Calculated properties

Task: estimate the harmonic transition-state theory on r²SCAN+rVV10//rev-vdW-DF2 result for the reaction N2H4* → 2 NH2* on Mo(321) precovered with 2.4 (Cp) per nm² (1.67 nm² cell) (remark: the same calculation in rev-vdW-DF2 missed its lab check on clean surfaces' barriers; the layer has a lower arrangement that the search missed; any barrier to entering the layer is left out).
Answer: log₁₀ of the reaction probability per gas-surface collision at 300 °C, without blocking by the layer 0.0